Calculated properties

MgCdTe2 [Amm2] (+3% uniaxial strain along [010], other dimensions held) was studied in GGA-PBEsol, where its energy at which optical absorption first reaches 10 per micrometre equals 2.403 eV, its reflectance at 589 nm equals 27.33 %, its refractive index at a wavelength of 589 nm equals 3.175, its optical constant k at λ = 589 nm equals 0.217, its refractive index at a wavelength of 193 nm equals 1.122 and its optical constant k at λ = 193 nm equals 2.381.
Within r²SCAN, triclinic CaGe₂O₅ is found to have an energy at which optical absorption first reaches 10 per micrometre of 5.035 eV, a reflectance at 589 nm of 9.763 %, a refractive index at a wavelength of 589 nm of 1.909, an optical constant k at λ = 589 nm of 0.000, a refractive index at a wavelength of 193 nm of 2.176 and an optical constant k at λ = 193 nm of 0.377.
SbGaO₃ [Cm, #8] was studied in r²SCAN, where its energy at which optical absorption first reaches 10 per micrometre equals 4.086 eV, its reflectance at 589 nm equals 14.60 %, its refractive index at a wavelength of 589 nm equals 2.236, its optical constant k at λ = 589 nm equals 0.000, its refractive index at a wavelength of 193 nm equals 2.276 and its optical constant k at λ = 193 nm equals 1.399.
Pb₅Ge₃O₈ [I4mm, #107] was studied in GGA-PBEsol, where its energy at which optical absorption first reaches 10 per micrometre equals 2.185 eV, its reflectance at 589 nm equals 29.85 %, its refractive index at a wavelength of 589 nm equals 3.354, its optical constant k at λ = 589 nm equals 0.409, its refractive index at a wavelength of 193 nm equals 1.809 and its optical constant k at λ = 193 nm equals 1.625.
Within TM, Mg₃S₂Se [P6₃mc, #186] (2 GPa) is found to have an energy at which optical absorption first reaches 10 per micrometre of 4.671 eV, a reflectance at 589 nm of 14.46 %, a refractive index at a wavelength of 589 nm of 2.227, an optical constant k at λ = 589 nm of 0.000, a refractive index at a wavelength of 193 nm of 2.249 and an optical constant k at λ = 193 nm of 1.632.
MgZn₇S₇Se [P3m1, #156] was studied in r²SCAN, where its energy at which optical absorption first reaches 10 per micrometre equals 4.021 eV, its reflectance at 589 nm equals 17.96 %, its refractive index at a wavelength of 589 nm equals 2.471, its optical constant k at λ = 589 nm equals 0.000, its refractive index at a wavelength of 193 nm equals 3.015 and its optical constant k at λ = 193 nm equals 2.002.
Within MS1, ScSiO [R3̄m, #166] (cell parameters taken from YSiO) is found to have an energy at which optical absorption first reaches 10 per micrometre of 1.614 eV, a reflectance at 589 nm of 36.33 %, a refractive index at a wavelength of 589 nm of 3.751, an optical constant k at λ = 589 nm of 0.997, a refractive index at a wavelength of 193 nm of 1.748 and an optical constant k at λ = 193 nm of 1.889.
Within r²SCAN, BaZnGeS₄ [P2₁/m, #11] is found to have an energy at which optical absorption first reaches 10 per micrometre of 3.522 eV, a reflectance at 589 nm of 17.62 %, a refractive index at a wavelength of 589 nm of 2.447, an optical constant k at λ = 589 nm of 0.000, a refractive index at a wavelength of 193 nm of 2.328 and an optical constant k at λ = 193 nm of 1.768.
Experimentally, TiZrO4 (Pbcn) has a refractive index of 2.2 (film, at 500 nm). TiZrO₄ [C2/m, #12] was studied in RS-DDH, where its energy at which optical absorption first reaches 10 per micrometre equals 5.306 eV, its reflectance at 589 nm equals 12.40 %, its refractive index at a wavelength of 589 nm equals 2.087, its optical constant k at λ = 589 nm equals 0.000, its refractive index at a wavelength of 193 nm equals 2.544 and its optical constant k at λ = 193 nm equals 1.200.
Pb₂SnHf₃O₉ [Cmmm, #65] was studied in HSE, where its energy at which optical absorption first reaches 10 per micrometre equals 4.025 eV, its reflectance at 589 nm equals 18.33 %, its refractive index at a wavelength of 589 nm equals 2.498, its optical constant k at λ = 589 nm equals 0.000, its refractive index at a wavelength of 193 nm equals 2.618 and its optical constant k at λ = 193 nm equals 1.521.
Within DD-PBE0, Cd₃HgS₄ [Amm2, #38] is found to have an energy at which optical absorption first reaches 10 per micrometre of 2.923 eV, a reflectance at 589 nm of 19.82 %, a refractive index at a wavelength of 589 nm of 2.540, an optical constant k at λ = 589 nm of 0.373, a refractive index at a wavelength of 193 nm of 2.184 and an optical constant k at λ = 193 nm of 1.356.
KAlSe₂ [I4/mcm, #140] was studied in HLE17, where its energy at which optical absorption first reaches 10 per micrometre equals 4.453 eV, its reflectance at 589 nm equals 13.39 %, its refractive index at a wavelength of 589 nm equals 2.154, its optical constant k at λ = 589 nm equals 0.000, its refractive index at a wavelength of 193 nm equals 2.563 and its optical constant k at λ = 193 nm equals 1.668.
Within r²SCAN+D3(BJ), InSiTe₃ [P3̄1m, #162] (applied [112̄0]–[11̄00] shear of +4.5%) is found to have an energy at which optical absorption first reaches 10 per micrometre of 1.587 eV, a reflectance at 589 nm of 37.74 %, a refractive index at a wavelength of 589 nm of 3.954, an optical constant k at λ = 589 nm of 0.928, a refractive index at a wavelength of 193 nm of 1.368 and an optical constant k at λ = 193 nm of 2.598.
Within GGA-PBEsol, Ag₂CuPS₄ [I4̄2m, #121] is found to have an energy at which optical absorption first reaches 10 per micrometre of 1.635 eV, a reflectance at 589 nm of 32.82 %, a refractive index at a wavelength of 589 nm of 3.314, an optical constant k at λ = 589 nm of 1.059, a refractive index at a wavelength of 193 nm of 2.148 and an optical constant k at λ = 193 nm of 1.605.
Pb2ScBiSn2O9 [Cmmm] (on the lattice of Ba2ScBiSn2O9) was studied in HSE, where its energy at which optical absorption first reaches 10 per micrometre equals 3.738 eV, its reflectance at 589 nm equals 18.66 %, its refractive index at a wavelength of 589 nm equals 2.521, its optical constant k at λ = 589 nm equals 0.000, its refractive index at a wavelength of 193 nm equals 2.310 and its optical constant k at λ = 193 nm equals 1.518.
In experiments on unstrained ZnO (P63mc), the refractive index is 2.029 (at 589 nm). Within HSE, zinc(II) oxide (ZnO) [P3m1, #156] (-2.4% strain applied along the [112̄0] axis) is found to have an energy at which optical absorption first reaches 10 per micrometre of 3.186 eV, a reflectance at 589 nm of 11.88 %, a refractive index at a wavelength of 589 nm of 2.052, an optical constant k at λ = 589 nm of 0.000, a refractive index at a wavelength of 193 nm of 1.889 and an optical constant k at λ = 193 nm of 0.331.